Co8Fe3Ga4W (space group P4/mmm, tetragonal) was studied in DFT (r2SCAN), where its bulk modulus K equals 206 GPa.
CoGeRh (space group Pnma, orthorhombic) (double counting: fixed, bands: r2scan, kelvin: 600) was studied in r²SCAN+DMFT at 600 K with a fixed double counting, paramagnetic, where its DMFT-calculated electronic gap of the paramagnet equals 0.0 eV, its largest persistent on-site moment along one axis in the paramagnetic DMFT solution equals 0.40 μ_B and its max. local √⟨m_z²⟩ (DMFT) equals 1.44 μ_B.
The (100) surface of BeLi2Mg4Se6 (space group I-4, tetragonal) was studied in DFT (r2SCAN), where its E_surf equals 0.38 J m-2.
The (0001) surface of Fe9ThZr2 (space group R-3m, rhombohedral) was studied in DFT (r2SCAN), where its E_surf equals 2.05 J m-2.
Li4Nb2Ni3O16Pd3 (space group P1, triclinic) was studied in r²SCAN+U, where its cell volume per atom equals 10.9 Å^3/atom.
O4Si3 (space group P-1, triclinic) was studied in DFT (r2SCAN), where its net spin moment equals 0.00 μB per atom.
MoN4Sc2 (space group Pmma, orthorhombic) was studied in DFT (r2SCAN), where its formation enthalpy equals -1.34 eV per atom.
Within r²SCAN+U, F4NiV (space group I4/mmm, tetragonal) is found to have a formation enthalpy of -2.45 eV per atom.